compound; space group; method; calculated electronic band gap [eV]
AgCsO; I4/mmm; DFT (PBEsol); 1.42